DFT results

Task: estimate the HSE06 hybrid DFT result for Al$_{\mathrm{Si}}$ in MgSnSi$_{2}$O$_{7}$ in C2, no. 5 (1/6 substitution).
Answer: computed width of the largest electronic gap close to E$_{F}$ 3.218 eV, computed energy of the lowest unoccupied state relative to the highest occupied state 2.109 eV, total magnetic moment per cell 1 μ_B and largest local spin magnetic moment μ$_{spin}$ 0.403 μ_B

Q: What does SevenNet-0 (machine-learned potential) give for CoPTe in Pca2$_{1}$, no. 29?
A: The VRH shear modulus G is 40.03 GPa, the VRH-averaged elastic modulus E is 105.9 GPa, the Voigt-Reuss-Hill Poisson ratio ν$_{VRH}$ is 0.322, the polycrystalline longitudinal elastic wave velocity v$_{l}$ is 4.569 km/s, the isotropic aggregate V$_{S}$ is 2.339 km/s and the Debye temperature Θ$_{D}$ from the average sound velocity is 306.7 K.

Q: What does DFT (PBEsol) give for Y$_{4}$Fe$_{4}$InGa in C2/m, no. 12?
A: The bulk modulus B$_{0}$ is 90 GPa.

Q: What does DFT (PBEsol) give for B5P2AsSb2 in C2?
A: The enthalpy of formation is 0.0 eV/atom.

Q: What does HSE06 hybrid DFT give for Ga$_{\mathrm{Al}}^{0}$ in Ga$_{3}$AlP$_{3}$Sb in Amm2, no. 38 (32-atom cell, μ$_{i}$ = μ$_{i}$(pure element)) (remark: doubtful: it includes the strain energy of another functional's geometry)?
A: The formation energy is 0.2 eV.

Q: What does TM give for the (100) facet of SrPt$_{2}$GaGe in P4/nmm, no. 129 (6.5 Å thick film)?
A: The computed bandgap energy is 0.0 eV.

Q: What does SevenNet-l3i5 (machine-learned potential) give for B$_{\mathrm{i}}^{0}$ in SrNiGa$_{3}$ in I4mm, no. 107 (25-atom cell, μ$_{i}$ = μ$_{i}$(pure element))?
A: The formation energy is 1.8 eV.

Q: What does r2SCAN meta-GGA give for the (110) facet of Sr$_{3}$PbTe$_{4}$ in P4/mmm, no. 123 (6.6 Å thick film)?
A: The computed E$_{g}$^dir is 2.175 eV.

Q: What does PBEsol+DMFT give for C substituting for S (site 3 of 3) in Ta2PdS6 in C2/m (1 in 18)?
A: The largest paramagnetic-state d-shell local moment at long times is 0.039 μ_B and the largest instantaneous d-shell moment m$_{inst}$ is 0.857 μ_B.

Q: What does DFT (PBEsol) give for the (11-20) surface of Au3Cu in R-3m (5.7 Å film)?
A: The computed bandgap energy is 0.0 eV.
Measurements on bulk Au3Cu (ordered L1_2, Pm-3m) find a band gap of 0 eV (metallic, no gap).

Q: What does SOGGA give for V$_{\mathrm{Ba}}^{0}$ (16-fold site) in BaHBr$_{2}$ in P2/m, no. 10 (32-atom supercell) (remark: doubtful: the moment doesn't fit the electron count, so bands are partly filled on this k-mesh)?
A: The total magnetic moment per cell is 0.883 μ_B and the largest local spin magnetic moment μ$_{spin}$ is 0.068 μ_B.

Task: estimate the DFT (PBEsol) result for the (110) facet of Hf$_{3}$Mn$_{2}$Pd in P4/mmm, no. 123 (9.0 Å thick film).
Answer: density of electronic states g(E) within roughly 0.2 eV on either side of the Fermi level 0.982 states/eV per atom, degree of spin polarisation around E$_{F}$ -44.92 % and largest local spin magnetic moment μ$_{spin}$ 1.939 μ_B

Task: estimate the DFT (PBEsol) result for the (001) facet of TiTaGe in I4/mmm, no. 139 (21.2 Å thick film).
Answer: computed bandgap energy 0.0 eV

Task: estimate the HSE06 hybrid DFT result for the (11$\bar{2}$0) facet of LaCo$_{2}$ in P6/mmm, no. 191 (3.9 Å thick film) (remark: doubtful: the cells may be in different spin or electronic states, so their differences needn't come from the stated change).
Answer: magnetic moment 1.0 μ_B/atom

Task: estimate the DFT (PBEsol) result for Zn substituting for Ir in IrO2 in P42/mnm (1 in 8).
Answer: density of electronic states g(E) within roughly 0.4 eV on either side of the Fermi level 0.473 states/eV per atom

Task: estimate the sX-LDA result for the (100) facet of Mg$_{6}$RhAg in I4/mmm, no. 139 (9.1 Å thick film).
Answer: density of electronic states g(E) within roughly 0.2 eV on either side of the Fermi level 0.349 states/eV per atom